Simulation summary

gas-phase dissociative ionization e⁻ + Pt(OH)(dmap) → Pt(OH) + dmap⁺ (rearranged) + 2 e⁻, dmap: 1-dimethylamino-2-propoxo / ωB97M-V//ωB97X-D3(BJ) (remark: not checked against measurements) / 0 K thermochemical threshold energy: 8.36 eV
CO adsorbate on the Si-terminated (011) surface of PtSi (axis setting b < a < c) precovered with 12.7 Pt atoms per nm², slab area 1.58 × 10⁻¹⁴ cm² per cell / rev-vdW-DF2 (remark: this method missed its lab check on clean surfaces; the surface itself rearranges; the layer rearranges into a lower form than its reference; an adsorbed state may be short-lived; the layer has a lower arrangement that the search missed; the layer is metastable) / binding energy to the surface (negative if bound): -1.89 eV / coverage-induced change in adsorption energy from the clean surface (positive if weaker): -1.25 eV
amorphous Ga-Zn-O with Ga:Zn = 1:5, Zn atom (bonded to 4 O; 3.26 Å from the defect) at an O vacancy (charge 0; the missing O was bonded to 4 Zn; nearest metals Zn at 1.6 Å, Zn at 1.7 Å, Zn at 1.7 Å, Zn at 2.0 Å and Zn at 3.1 Å) / r2SCAN (remark: not checked against measurements; a learned potential made the glass; with the core hole its sign may differ) / ΔEB(Zn 1s, initial state) with respect to the pristine-film Zn average: 0.31 eV / initial-state contribution to the Zn 1s binding energy shift, referenced to the same atom with no defect present: 0.04 eV
the reaction Cu(CH3C(CH2)CH3)* → Cu* + CH3C(CH2)CH3* on Al/Cu-terminated η2-CuAl(001) (axes b < c < a) / rev-vdW-DF2 (remark: this method missed its lab check) / energy barrier for the surface reaction from the adsorbed initial state: 0.98 eV